DFT results

r2SCAN run on CsCl-type NiAl(110) with one adsorbed Al atom per cell, 93 Å² surface cell finished: avg. Al-Al bond length (added atom to substrate) = 2.77 Å, average Ni–Al bond length between deposited atoms and the substrate = 2.33 Å